Crystal; Space group; Case; Method; Calculated band gap [eV]
Al1 Pd2 Sr1; #166; (11-20) facet, 8.7 Å film; HSE06; 0.00